Computed values

In experiments on unstrained BiFeO3 (R3c), the highest zone-centre phonon is 598.84 cm⁻¹ (E mode, highest Raman-active mode). We ran MACE-MPA-0 (machine-learned potential) on α-BFO (-0.5% [0001] uniaxial strain) (remark: without LO-TO splitting) and found that its highest phonon wavenumber at q = 0 (without LO–TO splitting) is 553 cm^-1.
We ran DFT-PBEsol on cesium rubidium aluminum sulfide (CsRbAl2S4) [C2, monoclinic] (remark: without LO-TO splitting) and found that its highest phonon wavenumber at q = 0 (without LO–TO splitting) is 519 cm^-1.
We ran DFT (r2SCAN) on cobalt (Co) [R-3m, rhombohedral] (remark: without LO-TO splitting) and found that its highest phonon wavenumber at q = 0 (without LO–TO splitting) is 269 cm^-1.
We ran DFT (r2SCAN) on tungsten germanide (WGe) [P213, cubic] (-3% [111] uniaxial strain) (remark: without LO-TO splitting) and found that its highest phonon wavenumber at q = 0 (without LO–TO splitting) is 312 cm^-1.
When MgHe2TiF6 [Fm-3m, cubic] is calculated with DFT (r2SCAN) (remark: without LO-TO splitting), the highest phonon wavenumber at q = 0 (without LO–TO splitting) is 672 cm^-1.
We ran SOGGA on WZnAl2 intermetallic [I-4m2, tetragonal] (+2% (001) biaxial strain, out-of-plane dimension fixed) (remark: without LO-TO splitting) and found that its highest phonon wavenumber at q = 0 (without LO–TO splitting) is 336 cm^-1.
We ran DFT-PBEsol on barium silver oxide (BaAg2O2) [I41/amd, tetragonal] (remark: without LO-TO splitting) and found that its highest phonon wavenumber at q = 0 (without LO–TO splitting) is 526 cm^-1.
We ran DFT-PBEsol on B2Al4P3As3 [P3m1, trigonal] (remark: without LO-TO splitting) and found that its highest phonon wavenumber at q = 0 (without LO–TO splitting) is 639 cm^-1.